Ethanethiol adsorbed on amorphous SiO2 with 4.1 OH/nm² (at a gas pressure of 10 Pa, in a 1.45 nm² simulation cell) was studied in transition-state theory on optB88-vdW//r²SCAN+rVV10 (remark: not checked against measurements; one patch of a glass that a learned potential made; the slab has a lower form), where its log10 of the equilibrium fractional coverage of the molecular (non-dissociated) precursor state at 250 °C, ignoring its reactions equals -3.4.
Within transition-state theory on r²SCAN+rVV10, tricarbonyl(trimethylenemethane)ruthenium adsorbed on a full inhibitor layer of (dimethylamino)trimethylsilane (bound by SiMe3(NMe2) + H* → SiC3H9* + C2H7N; 2.0 per nm²), less one molecule per cell, on β-Si3N4(0001) surface terminated with 6.0 OH nm⁻² and 6.0 NH nm⁻² (at a gas pressure of 10 Pa, in a 1.50 nm² simulation cell) (remark: not checked against measurements; the slab has a lower form; with estimated vibrations) is found to have a log10 of the equilibrium fractional coverage of the molecular (non-dissociated) precursor state at 250 °C, ignoring its reactions of -7.7.
Within transition-state theory on r²SCAN+rVV10, HfCl4 adsorbed on a full inhibitor layer of 3-hexyne (bound by hexyne → C6H9* + ½ H2; 2.7 per nm²), less one molecule per cell, on bare Cu(111) (1.48 nm² cell, gas at 10 Pa) (remark: not checked against measurements; with estimated vibrations) is found to have a log10 of the equilibrium fractional coverage of the molecular (non-dissociated) precursor state at 250 °C, ignoring its reactions of 0.0.
MoCl5 adsorbed on a full inhibitor layer of trimethoxy(propyl)silane (bound by Si(nPr)(OMe)3 + H* → SiC5H13O2* + CH4O; 1.8 per nm²), less one molecule per cell, on O-terminated TiN(111) with 1 ML O on the sites of the next N layer and H on 1/3 of the O atoms (at a gas pressure of 10 Pa, in a 1.62 nm² simulation cell) was studied in transition-state theory on rev-vdW-DF2//r²SCAN+rVV10 (remark: not checked against measurements; each molecule is taken to wait as the bound ion; the adsorbed precursor is ionized, so this holds only at about one per cell; with estimated vibrations), where its log10 of the equilibrium fractional coverage of the molecular (non-dissociated) precursor state at 400 °C, ignoring its reactions equals -0.1.
Within transition-state theory on optB88-vdW//r²SCAN+rVV10, phenylphosphonic acid adsorbed on amorphous Al2O3 with 7.2 OH per nm² (1.11 nm² cell, gas at 10 Pa) (remark: not checked against measurements; includes a surface proton's move; one patch of a glass that a learned potential made; the slab has a lower form) is found to have a log10 of the equilibrium fractional coverage of the molecular (non-dissociated) precursor state at 250 °C, ignoring its reactions of 0.0.
Bis(ethylcyclopentadienyl)ruthenium adsorbed on a-MoO3 surface (4.1 OH nm⁻²) representing the native oxide of molybdenum (at a gas pressure of 10 Pa, in a 1.46 nm² simulation cell) was studied in transition-state theory on optB88-vdW//r²SCAN+rVV10 (remark: not checked against measurements; an electron probably moves on adsorption; its electronic state is in doubt; one patch of a glass that a learned potential made; the adsorbed molecule is an ion), where its log10 of the equilibrium fractional coverage of the molecular (non-dissociated) precursor state at 250 °C, ignoring its reactions equals 0.0.
MoCl5 adsorbed on a full inhibitor layer of pyrrole (bound by pyrrole → C4H4N* + ½ H2; 4.6 per nm²) on clean (110) facet of Mo (at a gas pressure of 10 Pa, in a 1.54 nm² simulation cell) was studied in transition-state theory on r²SCAN+rVV10 (remark: not checked against measurements; each molecule is taken to wait as the bound ion; the adsorbed precursor is ionized, so this holds only at about one per cell; with estimated vibrations), where its log10 of the equilibrium fractional coverage of the molecular (non-dissociated) precursor state at 400 °C, ignoring its reactions equals 0.0.
Within transition-state theory on optB88-vdW//r²SCAN+rVV10, HfCl4 adsorbed on a full inhibitor layer of butanal (bound by butanal → C4H7O* + ½ H2; 3.8 per nm²) on clean (0001) facet of Ru (at a gas pressure of 10 Pa, in a 1.57 nm² simulation cell) (remark: not checked against measurements; it binds more strongly between the inhibitors; with estimated vibrations) is found to have a log10 of the equilibrium fractional coverage of the molecular (non-dissociated) precursor state at 250 °C, ignoring its reactions of -7.7.
H2O adsorbed on a full inhibitor layer of (dimethylamino)trimethylsilane (bound by SiMe3(NMe2) + H* → SiC3H9* + C2H7N; 3.4 per nm²) on amorphous TiO2 with 4.1 OH/nm² (at a gas pressure of 10 Pa, in a 1.46 nm² simulation cell) was studied in transition-state theory on rev-vdW-DF2//r²SCAN+rVV10 (remark: r2SCAN+rVV10 missed its lab check on layers' densities and losses; one patch of a glass that a learned potential made), where its log10 of the equilibrium fractional coverage of the molecular (non-dissociated) precursor state at 250 °C, ignoring its reactions equals -7.7.
MoCl5 adsorbed on a full inhibitor layer of (dimethylamino)trimethylsilane (bound by SiMe3(NMe2) + H* → SiC3H9* + C2H7N; 2.5 per nm²) on amorphous Si2N2O substrate exposing 1.7 NH2, 3.4 OH and 3.4 NH sites per square nanometer (at a gas pressure of 10 Pa, in a 1.18 nm² simulation cell) was studied in transition-state theory on optB88-vdW//r²SCAN+rVV10 (remark: not checked against measurements; one patch of a glass that a learned potential made; the slab has a lower form; with estimated vibrations), where its log10 of the equilibrium fractional coverage of the molecular (non-dissociated) precursor state at 400 °C, ignoring its reactions equals -7.9.
Within transition-state theory on optB88-vdW//r²SCAN+rVV10, bis(ethylcyclopentadienyl)ruthenium adsorbed on a full inhibitor layer of (dimethylamino)trimethylsilane (bound by SiMe3(NMe2) + H* → SiC3H9* + C2H7N; 3.4 per nm²), less one molecule per cell, on Si(100)-(2×1) surface with one OH and one H per dimer and all OH groups aligned on one side of the row (at a gas pressure of 10 Pa, in a 1.18 nm² simulation cell) (remark: not checked against measurements; with estimated vibrations) is found to have a log10 of the equilibrium fractional coverage of the molecular (non-dissociated) precursor state at 250 °C, ignoring its reactions of -3.1.
Within transition-state theory on rev-vdW-DF2//r²SCAN+rVV10, tetrakis(dimethylamido)hafnium adsorbed on a full inhibitor layer of bis(dimethylamino)dimethylsilane (bound by SiMe2(NMe2)2 + 2 H* → SiC4H13N* + C2H7N; 2.0 per nm²) on a-WO3 with 4.1 OH/nm² (W native oxide model) (at a gas pressure of 10 Pa, in a 1.46 nm² simulation cell) (remark: not checked against measurements; one patch of a glass that a learned potential made; other bonds change too; with estimated vibrations) is found to have a log10 of the equilibrium fractional coverage of the molecular (non-dissociated) precursor state at 250 °C, ignoring its reactions of -9.8.
C6H6 adsorbed on amorphous HfO2 with 6.7 OH/nm² (at a gas pressure of 10 Pa, in a 1.19 nm² simulation cell) was studied in transition-state theory on ωB97M-V//r²SCAN+rVV10 (remark: not checked against measurements; one patch of a glass that a learned potential made), where its log10 of the equilibrium fractional coverage of the molecular (non-dissociated) precursor state at 250 °C, ignoring its reactions equals -4.3.
MoCl5 adsorbed on a full inhibitor layer of 1-hexene (bound by BuCHCH2 → C6H11* + ½ H2; 3.4 per nm²) on clean (110) facet of W (at a gas pressure of 10 Pa, in a 1.48 nm² simulation cell) was studied in transition-state theory on rev-vdW-DF2//r²SCAN+rVV10 (remark: not checked against measurements; it binds more strongly between the inhibitors; the adsorbed precursor is ionized, so this holds only at about one per cell; with estimated vibrations), where its log10 of the equilibrium fractional coverage of the molecular (non-dissociated) precursor state at 400 °C, ignoring its reactions equals -0.2.
Tricarbonyl(trimethylenemethane)ruthenium adsorbed on clean (111) facet of Ir (at a gas pressure of 10 Pa, in a 1.02 nm² simulation cell) was studied in transition-state theory on rev-vdW-DF2//r²SCAN+rVV10 (remark: this method missed its lab check on desorption; the adsorbed molecule has a nearly broken bond), where its log10 of the equilibrium fractional coverage of the molecular (non-dissociated) precursor state at 250 °C, ignoring its reactions equals 0.0.
WF6 adsorbed on disordered RuO2/Ru(0001) with 3.8 OH nm⁻², a stand-in for ruthenium's native oxide (at a gas pressure of 10 Pa, in a 1.57 nm² simulation cell) was studied in transition-state theory on optB88-vdW//r²SCAN+rVV10 (remark: not checked against measurements; includes a rearrangement of the surface; its electronic state is in doubt; one patch of a glass that a learned potential made), where its log10 of the equilibrium fractional coverage of the molecular (non-dissociated) precursor state at 250 °C, ignoring its reactions equals -4.7.
Within transition-state theory on rev-vdW-DF2//r²SCAN+rVV10, bis(ethylcyclopentadienyl)ruthenium adsorbed on a full inhibitor layer of bis(dimethylamino)dimethylsilane (bound by SiMe2(NMe2)2 + H* → SiC4H12N* + C2H7N; 2.3 per nm²), less one molecule per cell, on hydroxylated monoclinic ZrO2(-111), with 4.5 bridging OH per nm² (1.33 nm² cell, gas at 10 Pa) (remark: not checked against measurements; with estimated vibrations) is found to have a log10 of the equilibrium fractional coverage of the molecular (non-dissociated) precursor state at 250 °C, ignoring its reactions of -5.6.
Within transition-state theory on r²SCAN+rVV10, tricarbonyl(trimethylenemethane)ruthenium adsorbed on amorphous Ta2O5 with 4.7 OH/nm² (at a gas pressure of 10 Pa, in a 1.27 nm² simulation cell) (remark: not checked against measurements; one patch of a glass that a learned potential made; the slab has a lower form) is found to have a log10 of the equilibrium fractional coverage of the molecular (non-dissociated) precursor state at 250 °C, ignoring its reactions of -5.1.